Simulation summary

We ran HSE on a sheet of gallium(III) sulfide and found that its E_vac − E_VBM is 7.29 eV.

When the (001) surface plane of Ba5 Sb4 (Cmce, orthorhombic) (18.0 Å thick film) is calculated with SCAN+rVV10, the E_vac − E_VBM is 2.61 eV.